Calculated properties

## antimony telluride (Pnma)
hybrid DFT (HSE06) results
theoretical least direct gap: 0.72 eV

## Co₃O₆Y (Cmcm)
DFT (r2SCAN) results
bulk modulus: 171 GPa